Calculated properties

Task: estimate the PBE result for In3PAsSb (Cm).
Answer: frequency of the lowest Γ-point optical mode (negative values denote imaginary frequencies) 45.11 cm-1

Task: estimate the PBE result for YHF (No. 216) (under 8 GPa pressure).
Answer: frequency of the lowest Γ-point optical mode (negative values denote imaginary frequencies) 332.1 cm-1